Calculated properties

compound & space group & case & method & maximum zone-centre phonon frequency ω_max of the modelled cell [cm-1] & maximum spin magnetic moment on a single atom [μ_B] & E_strain [meV/atom] & axial stress under uniaxial loading (tensile positive) [GPa] \\
\hline
magnesium nickel oxide MgNiO2 & Pmmm, No. 47 & -1.5% uniaxial deformation along [001] & hybrid DFT (HSE06) & 592.2 & 1.685 & 2.091 & -5.025 \\